Computed values

Calculations on hexagonal CrN (chromium mononitride) in P6̄m2 with DFT-PBEsol yield a mass density of 7.022 g cm⁻³, an average nearest-neighbor distance of 1.997 Å, an a of 2.649 Å, a unit cell dimension c of 2.569 Å and an average distance from the Cr site to its 6 nearest neighbors of 1.997 Å. As measured, CrN (fcc, Fm-3m) has a density of 6.12 g/cm³.

With DFT-r2SCAN, we obtain for MgTl2FeF7 in Imma a largest local magnetic moment (spin contribution) of 4.280 μB.

With DFT-PBEsol, we obtain for hexagonal Nb₃Al₃C₅ in P6₃/mmc an atomic volume of 11.1 Å3/atom.

With SevenNet-0 (machine-learned potential), we obtain for tetragonal YAlN₂ in P4/mmm an atomic volume of 12.2 Å3/atom.

With DFT-PBE, we obtain for monoclinic Ni₃Cd₃Te₄ in Pm ((010)-plane biaxial strain: -2.4%) a density of states within about 0.2 eV of the Fermi energy of 0.487 states/eV per atom.

Calculations on orthorhombic BiTeBr (bismuth telluride bromide) in Pnma with rVV10 yield a reciprocal of the direction-averaged inverse hole effective mass of 2.308 m_0.

Calculations on orthorhombic Ba₃HfTi₂O₉ in Pmm2 ((001)-plane biaxial strain: +0.8%) with DFT-r2SCAN yield an E_strain of 1.647 meV/atom and a direction-averaged in-plane stress σ_ip (positive for tension) of 2.681 GPa.

With PET-OMat-S (machine-learned potential), we obtain for tetragonal MnNi₃Al₂ in P4/mmm (-0.75% strain applied along the [100] axis) an atomic volume of 12.1 Å3/atom.

Calculations on Zr2Ni in I4/mcm (at 4.5 GPa) with DFT-PBEsol yield a relative change in volume ΔV/V_0 of -3.227 %.

With DFT-PBE, we obtain for tetragonal FePb₂ in P4₂/mnm (remark: doubtful) a frequency of the lowest Γ-point optical mode (negative values denote imaginary frequencies) of 19.73 1/cm.

Calculations on monoclinic HfTiV₂O₈ in Pm ((010)-plane biaxial strain: +1.6%) with PET-OMat-S (machine-learned potential) yield an atomic volume of 18.0 Å3/atom.

Calculations on trigonal HgZn₃Se₂Te₂ in P3m1 ((0001)-plane biaxial strain: -1.5%) with PBEsol+D3(BJ) yield an atomic volume of 26.2 Å3/atom.

With DFT-PBEsol, we obtain for a 2D slab of LaTe₂I₂ an E_form of -1.11 eV per atom.

With LDA+U, we obtain for monoclinic WVO₄ in P2₁/c (alternating spin-up and spin-down (001) planes) (remark: doubtful: it includes the strain energy of another functional's geometry) a ΔE with respect to the FM-initialized state of 94.78 meV per V atom.

Calculations on monoclinic TiO₂ (titania) in P2₁/c (at the lattice parameters of ZrO₂) with DFT-PBE yield an average nearest-neighbor distance of 1.827 Å and an average distance from the Ti site to its 7 nearest neighbors of 2.221 Å.

Calculations on monoclinic ordered In₀.₇₅Ga₀.₂₅N in Cm with DFT (LDA) yield an atomic volume of 14.0 Å3/atom.